First-principles data

r²SCAN+rVV10 predicts that orthorhombic Au₄FP₂Y (Pmmn, no. 59) has a formation energy from the elements of -0.8 eV per atom.

r²SCAN predicts that rhombohedral N₃TiW (R3̄, no. 148) (nonmagnetic calculation) has a formation energy from the elements of -0.9 eV per atom.

r²SCAN predicts that triclinic NbO₄W (P1̄, no. 2) has a formation energy from the elements of -2.4 eV per atom.

r²SCAN+rVV10 predicts that monoclinic Ag₂CuO₄P (C2/c, no. 15) has a formation energy from the elements of -1.3 eV per atom.

r²SCAN gives rhombohedral MnS₃V₂ (R3̄c, no. 167) a formation energy from the elements of -1.2 eV per atom.

r²SCAN gives tetragonal Au₄V (I4/m, no. 87) a formation energy from the elements of -0.1 eV per atom.

r²SCAN+rVV10 predicts that BeSi2Sb2 (Cmc21) has a formation energy from the elements of 0.1 eV per atom.

r²SCAN predicts that orthorhombic CuSbSe₂ (Cmc2₁, no. 36) has a formation energy from the elements of -0.2 eV per atom. When CuSbSe2 (Pnma) is measured, the formation enthalpy is -98.5 kJ/mol (298 K, EMF).

PBEsol gives trigonal C₂Mn₂Nb (P3̄, no. 147) a formation energy from the elements of 0.0 eV per atom.

r²SCAN+rVV10 predicts that trigonal GaHfO₆Sb (P321, no. 150) has a formation energy from the elements of -2.5 eV per atom.

r²SCAN+U+rVV10 predicts that PtTiSF6 (C2221) has a formation energy from the elements of -2.5 eV per atom.

r²SCAN+rVV10 gives LiV3O8 (P21/m) a formation energy from the elements of -2.6 eV per atom.

r²SCAN gives triclinic B₈Ni (P1̄, no. 2) a formation energy from the elements of 0.0 eV per atom.

r²SCAN+U gives monoclinic FeO₅RuSc (C2/m, no. 12) a formation energy from the elements of -2.2 eV per atom.

r²SCAN+rVV10 predicts that rhombohedral As₆Ge₂NbTa (R3̄m, no. 166) has a formation energy from the elements of -0.1 eV per atom.

r²SCAN+rVV10 gives hexagonal IrS₄Sn (P6₃/mmc, no. 194) a formation energy from the elements of -0.3 eV per atom.

r²SCAN gives Ca2AlAsO6 (P21/c) a formation energy from the elements of -2.7 eV per atom.

r²SCAN gives trigonal BeGa₂N₄Si (P3m1, no. 156) a formation energy from the elements of -0.8 eV per atom.

r²SCAN predicts that W3Pb (C2/m) has a formation energy from the elements of 0.1 eV per atom.

r²SCAN gives trigonal Al₂S₆V₃ (P3̄1c, no. 163) a formation energy from the elements of -1.2 eV per atom.

r²SCAN+rVV10 gives Sr3ZrSe5 (C2/m) a formation energy from the elements of -2.1 eV per atom.

r²SCAN gives tetragonal As₂Mn₃Pt (I4̄2d, no. 122) a formation energy from the elements of -0.4 eV per atom.

r²SCAN+U+rVV10 predicts that Zn2MnSnO6 (P-31c) has a formation energy from the elements of -1.7 eV per atom.

r²SCAN+rVV10 predicts that monoclinic B₄C₂O₁₂Sb₂ (P2₁/c, no. 14) has a formation energy from the elements of -1.9 eV per atom.